PdBr3 (space group C2/m), sheet, 3 layers by rVV10 => work function 5.99 eV
NiPt4 (110) surface (space group #87), 4.3 Å film by DFT (PBEsol) => work function 5.72 eV
FeTi4 (110) surface (space group #87), 15.0 Å film by MS-PBEl => work function 3.70 eV
CaCuO2 (space group Cmmm), (110) surface, 18.9 Å film by v2-sregTM => work function 5.70 eV
RuSrSi2 (100) surface (space group #11), 9.0 Å film by DFT (r2SCAN) => work function 2.34 eV
AlInPd4La2 (10-10) surface (space group #164), 7.8 Å film by WC => work function 3.11 eV
In2Mg4N (110) surface (space group #141), 6.2 Å film by r²SCAN+rVV10 => work function 3.86 eV
W2VSi6 (001) surface (space group #21), 19.3 Å film by HISS => work function 4.37 eV
Rh3GeBi2 (space group Cmc21), (010) surface, 10.1 Å film by hybrid DFT (HSE06) => work function 4.60 eV
Bi2SbTe (space group R-3m), (10-10) surface, 4.0 Å film by DFT (PBEsol) => work function 4.60 eV
ScMnRuSi2 (space group I-4m2), (100) surface, 7.7 Å film by r²SCAN+rVV10 => work function 4.43 eV
WRuB4 (space group P-6m2), (11-20) surface, 4.4 Å film by DFT (r2SCAN) => work function 4.81 eV